DFT results

DFT-r2SCAN gives LiCdPS4 in I-4 a mean Bader charge (Li) of 0.89 e, a mean Bader charge (Cd) of 0.98 e, a mean Bader charge (P) of 1.61 e and a mean Bader charge (S) of -0.87 e.
r²SCAN+rVV10 gives NaAuThSe3 in Cmcm, #63 a mean Bader charge (Na) of 0.88 e, a mean Bader charge (Au) of -0.27 e, a mean Bader charge (Th) of 2.21 e and a mean Bader charge (Se) of -0.94 e.